compound	symmetry	system	functional	remark	result
Mg2GeSiO6	P2_1/c	-	r2SCAN	-	me* 0.48 m_e
tetragonal TaAgO3	-	(101) surface, slab thickness = 9.6 Å	HSEsol	-	calculated Eg^dir 3.513 eV
AuNiNb6	Pm-3	neutral gold vacancy (VAu), pure-element reservoirs, 32-atom supercell	vdW-DF-cx	doubtful: it includes the strain energy of another functional's geometry	defect formation energy 3.64 eV
ZrTiPd	P4/mmm	neutral Zr vacancy, 54-atom cell	PBEsol	-	density of states within about 0.4 eV of the Fermi energy 0.875 states/eV per atom
In2NiPd9	P4/mmm	iron dopant on a palladium site (FePd) (site 3 of 4), 1-in-18 replacement	PBEsol	-	density of states within about 0.4 eV of the Fermi energy 1.066 states/eV per atom; largest on-site spin moment 3.087 μ_B
Al2B4N5P	R3	2D form, 1 layer thick	GW (G₀W₀@r2SCAN)	-	calculated Eg^dir 3.850 eV
GaAlAg2Cl2Br6	P1	-	PBEsol	-	average volume per atom 31.0 Å³ per atom
BiAg5Sc6	Immm	-	PBEsol	doubtful: it relaxed to a cell whose proportions differ from the given one's by over 8%	density of states within about 0.4 eV of the Fermi energy 1.020 states/eV per atom